First-principles data

With HSE06 on r²SCAN geometries, we obtain for the recoil ejection of F from the surface of surface formed when 6.8 F atoms per nm² are added to clean Si(100) with p(2×2) dimer buckling (kick along the outward normal to the F atom, which has 1 F-Si bond to the surface and is outermost, 1.18 nm² cell at 0 K) (remark: the same calculation in r2SCAN missed its lab check on differences between elements' cohesive energies) a frozen-atom removal energy (to take neutral F far away with every atom frozen) of 5.61 eV. With RPBE on r²SCAN geometries, we obtain for the recoil ejection of SiF3 from the surface of Si0.5Ge0.5(100)-(2×1), with one H on each dimer atom, then modified (H replaced by F: 6.5 per nm²) (kick along the outward normal to the group SiF3 as a whole, which has 1 Si-Ge bond to the surface and whose Si lies 0.98 Å below the highest atom, 1.22 nm² cell at 0 K) (remark: not checked against measurements) a frozen-atom removal energy (to take neutral SiF3 far away with every atom frozen) of 2.37 eV.